A vacancy–fluorine defect pair (V_Ge–F_i) in zinc-blende SiGe [F-43m, no. 216] (an ordered alloy, charge -1, spin 1, about Cs symmetry, nucleus: Si with 4 Ge at 2.39 to 2.40 Å, 2.39 Å from the atom with the most spin, mean of 2 alike) was studied in DD-PBE0 on HSE06 geometries, where its N↑ − N↓ in the atom's Voronoi cell equals 0.039 electrons.